CrAsO4 (Cmcm) was studied in SevenNet-0 (machine-learned potential) (remark: not the ground state), where its frequency of the lowest Γ-point optical mode (negative values denote imaginary frequencies) equals 125.8 cm⁻¹. AgScI4 (P2/m) was studied in PET-OMat-S+D3(BJ) (machine-learned potential), where its GH equals 8.87 GPa, its Young's modulus E in the Hill approximation equals 22.92 GPa and its Poisson's ratio from the Hill-averaged bulk and shear moduli equals 0.292. Within DFT (PBE), GeHf5N8 (Pm) is found to have a volume of 15.6 Å3/atom. AlIn2P2As (P3m1) was studied in DFT (r2SCAN) (remark: doubtful), where its static εr equals 12.0.